Hf3 O8 V1 [Pmmm] by rSCAN (remark: doubtful) → N(E) within ~0.4 eV of EF 0.133 states/eV per atom, electron spin polarization in an energy window around EF 98.98 %
Co7 Fe8 Ni1 [P4/mmm], +1% biaxial strain in the (001) plane, other dimensions held by DFT-PBE → N(E) within ~0.4 eV of EF 0.798 states/eV per atom, electron spin polarization in an energy window around EF -60.74 %, maximum atom-resolved spin moment 2.845 μ_B, strain-induced change in total energy 2.535 meV/atom, mean in-plane stress (negative in compression) 3.901 GPa
Cu1 O3 Zn2 [Cm] by r2SCAN+rVV10 (remark: doubtful) → N(E) within ~0.4 eV of EF 0.324 states/eV per atom, electron spin polarization in an energy window around EF -75.53 %
Co1 P2 Pt1 W2 [Pmn2₁] by DFT-r2SCAN → N(E) within ~0.4 eV of EF 0.588 states/eV per atom
N7 Ti6 Zr1 [R-3m] by r2SCAN+rVV10 → N(E) within ~0.4 eV of EF 0.402 states/eV per atom
InGaSe2 [P4/ncc] by rev-vdW-DF2 (remark: doubtful) → N(E) within ~0.4 eV of EF 0.116 states/eV per atom
ordered Mg₀.₅Zn₀.₅ [P6₃/mmc], -2% biaxial strain in the (0001) plane by DFT-PBEsol → N(E) within ~0.4 eV of EF 0.314 states/eV per atom, mean in-plane stress (negative in compression) -2.515 GPa
Pb3SiS8 [R-3m], +0.8% biaxial strain in the (0001) plane by DFT-PBEsol → N(E) within ~0.4 eV of EF 0.302 states/eV per atom